Calculated properties

Formula  Space group  Theory  Theoretical density [g/cm3]  Energy relative to the most stable decomposition products [meV/atom]  Energy of cohesion [eV per atom]  Electronic density of states at the Fermi level N(E_F) [per eV per atom]
Ta2Fe4AlSi  P4/mmm, no. 123  r²SCAN  10.56  67  5.64  0.32